Calculated properties

At the r²SCAN on r²SCAN+rVV10 geometries level, a surface Ni atom (bonded to 4 Si, and to Al of the adsorbate; 0.1 Å below the adsorbate-free surface's top heavy atom) beside reacted AlMe2(OiPr) (split into C4H10AlO (on Ni and Si) and CH3 (on Si)) on bare NiSi(010), in the setting Pnma, whose b is the shortest axis (coverage 0.44 per nm²) (remark: the thin slab distorts; the surface is metastable, as it has a lower form; other products may be lower) shows a Bader charge of Ni (ground state) of -0.94 e and a Bader charge of Ni (with the core hole, counting its charge) of -0.51 e.